Crystal & System & Functional & Remark & Orders of magnitude in uptake-rate ratio, TiC(100) over SiO$_2$, at 150 °C & Orders of magnitude in uptake-rate ratio, TiC(100) over SiO$_2$, at 250 °C \\
\hline
bare TiC(100) versus amorphous SiO2 with 4.1 OH per nm² & initial uptake of HfCl4 after the inhibitor (dimethylamino)trimethylsilane (100 Pa; a full layer wherever it stays), precursor at 10 Pa & transition-state theory on r2SCAN+rVV10 (no better than guessing on published processes) & this method missed its lab check on sticking probabilities; first steps on ideal surfaces, not a film's selectivity; one patch of a glass that a learned potential made; the slab has a lower form; this approach missed its lab check on selectivity; uptake on SiO2 may be too high; uptake on TiC(100) may be too high & 13.7 & 12.0 \\